According to HSE06 hybrid DFT, Mg4PdPt2 (#166) has a lowest optical phonon at the zone centre (negative if imaginary) of 66.93 cm⁻¹.
At the PET-OMat-S (machine-learned potential) level, Pd3Ta (#59) shows a lowest optical phonon at the zone centre (negative if imaginary) of 94.53 cm⁻¹.
According to vdW-DF2, Al4As3Bi3In2 (#156) has a lowest optical phonon at the zone centre (negative if imaginary) of 24.44 cm⁻¹.
At the DFT (PBEsol) level, CoIrSi4 (#123) shows a lowest optical phonon at the zone centre (negative if imaginary) of 135.9 cm⁻¹.
At the PET-OMat-S (machine-learned potential) level, ordered BeHgSe1.5Te0.5 (#8) shows a lowest optical phonon at the zone centre (negative if imaginary) of 12.25 cm⁻¹.
At the MACE-MPA-0+D3(BJ) (machine-learned potential) level, KScC2O6 (R-3) shows a lowest optical phonon at the zone centre (negative if imaginary) of 98.51 cm⁻¹.
At the PET-OMat-S (machine-learned potential) level, MoGa6 (Fm-3m) shows a lowest optical phonon at the zone centre (negative if imaginary) of 46.62 cm⁻¹.
According to DFT (PBEsol), Bi2Sr3 (#148) has a lowest optical phonon at the zone centre (negative if imaginary) of 48.40 cm⁻¹.
At the DFT (PBEsol) level, ordered Hf0.5Ti0.5O2 (#113) (+1.6% biaxial strain in the (001) plane, other dimensions held) shows a lowest optical phonon at the zone centre (negative if imaginary) of -81.69 cm⁻¹, a mean electronic relative permittivity of 6.108, a long-wavelength refractive index (mean over directions) of 2.471 and a birefringence (extraordinary less ordinary index) of 0.167. Experimentally, Hf0.5Ti0.5O2 (orthorhombic, Pbcn) has a refractive index of 2.2 (film, at 550 nm, annealed, XPS Hf:Ti 0.38:0.62).
According to PET-OMAD-S+D3(BJ) (machine-learned potential), Bi2GeIn4Te (#121) has a lowest optical phonon at the zone centre (negative if imaginary) of 17.09 cm⁻¹.
At the DFT (PBEsol) level, MoSn2 (#70) shows a lowest optical phonon at the zone centre (negative if imaginary) of 73.31 cm⁻¹.